Calculated properties

rev-vdW-DF2 run on the reaction Ru(C2H5)Cp(CO)2* → RuCp(CO)2* + C2H5* on Ru(10-15) precovered with 8.9 O per nm², 1.69 nm² cell (remark: the layer has a lower arrangement that the search missed; the program warned about an electronic state; the layer rearranges into a higher form than its reference, and a lower one may exist; the search may have missed a lower arrangement of the layer) finished: r(Ru···C) of the scissile bond in the transition structure = 3.33 Å, ν_imag of the transition state (magnitude, slab frozen) = 131 cm⁻¹, net QTAIM charge on the adsorbate in the transition state = 0.18 e, change in forward activation energy on including zero-point energy = -0.11 eV